| formula | symmetry | system | method | result |
|---|---|---|---|---|
| AgSn2 | #139 | - | AM05 | electronic DOS in a window of about ±0.4 eV centered on the Fermi energy 0.391 states/eV per atom |
| AgRh5Se8 | F-43m | - | vdW-DF3-opt2 | electronic DOS in a window of about ±0.4 eV centered on the Fermi energy 0.562 states/eV per atom |
| TiPt3Si3Ge | #6 | neutral Ge-on-Si antisite defect (next to 5 Pt, 2 Si and 1 Ti), calculated in a cell of 32 atoms | r²SCAN+SOC | electronic DOS in a window of about ±0.4 eV centered on the Fermi energy 0.459 states/eV per atom |
| FeZnO3 | #148 | Zn-site Cu, substitution level 1/8 | PBEsol | electronic DOS in a window of about ±0.4 eV centered on the Fermi energy 0.526 states/eV per atom; spin polarization near the Fermi level -87.01 %; net magnetic moment of the simulation cell (spin only) 17 μ_B; largest local magnetic moment (spin contribution) 1.645 μ_B |
| TiV3C2Ge2 | #156 | - | r²SCAN | electronic DOS in a window of about ±0.4 eV centered on the Fermi energy 0.570 states/eV per atom |
| Hf3Ti4C2N5 | #160 | N-site O (site 2 of 5), with 6.67% oxygen | optB88-vdW | electronic DOS in a window of about ±0.4 eV centered on the Fermi energy 0.329 states/eV per atom |
| ZrCo5 | #216 | - | r²SCAN | electronic DOS in a window of about ±0.4 eV centered on the Fermi energy 1.037 states/eV per atom; spin polarization near the Fermi level -62.39 %; largest local magnetic moment (spin contribution) 1.896 μ_B |
| AuAg2In | P4/mmm | neutral Ne interstitial, 32-atom cell | GAM | electronic DOS in a window of about ±0.4 eV centered on the Fermi energy 0.292 states/eV per atom |